First-principles data

formula	case	functional	remark	result
polar orthorhombic (Pca21) ZrO₂ with Al on 6.25% of the cation sites and compensating vacancies on 1.56% of the O sites	single-domain (111) epitaxial film at +2% in-plane biaxial strain, single Zr₃₀Al₂O₆₃ SQS, 1 ∥ long axis, 3 ∥ polarization defined relative to the fluorite phase	PBEsol	not checked against measurements	elastic modulus C44 64 GPa; elastic modulus C55 -59 GPa; elastic modulus C66 69 GPa
O vacancy near an interface of the HfO₂/SiO₂/Si(001) stack	0.3 Å into the Si from interface 1, the upper (001) face of Si against SiO2, total charge 0, reaction: among the atoms of Si-Si + HCl, a step that breaks Si-Si, Hf-Cl and O-H and forms Si-H, Si-Cl and Si-H	r2SCAN	one path at one site in one model; a more direct path may be much lower; an end point may not be fully relaxed; more than one step, with one saddle converged; not checked against measurements	ETS − EIS 1.82 eV
amorphous Ga-Zn oxide (Ga:Zn = 2:1)	Ga atom (with a share of the trapped electrons; neighbours O at 1.84, 1.88 and 2.00 Å; nearest metal Zn at 2.49 Å; 2.49 Å from the defect) at interstitial H (charge -1; as a hydroxyl; nearest metals Ga at 2.5 Å, Ga at 2.5 Å, Zn at 2.6 Å, Zn at 2.7 Å and Ga at 3.1 Å)	HSE06 ΔSCF on r2SCAN geometries	not checked against measurements; a learned potential made the glass; metals trap two of the electrons, and in HSE06 such forms are almost never as stable as charge +1; includes a lasting rearrangement of the glass; without the cell's charged background, about 0.2 eV higher per unit of positive charge	XPS chemical shift ΔEb of the Ga 2p level relative to its mean in the defect-free film -0.33 eV
Si(100)-(2×1), with one H on each dimer atom, after adsorbing 3.4 HF per nm²	1.18 nm² cell	rev-vdW-DF2//r2SCAN+rVV10	a rebuilt layer, which a real surface needn't reach; r2SCAN+rVV10 missed its lab check on level shifts	surface-modification-induced change in vacuum level relative to the electrostatic potential at the slab center 0.61 eV